{"formula": "Y2TaNbSe8", "sg": "C2", "xc": "DFT-LDA", "average DOS within approximately ±0.4 eV of the Fermi level [states/eV per atom]": 0.113}
{"formula": "CaLa4Y", "sg": "#123", "xc": "r²SCAN+SOC", "remark": "doubtful: it includes the strain energy of another functional's geometry", "ΔEf [eV per atom]": 0.0}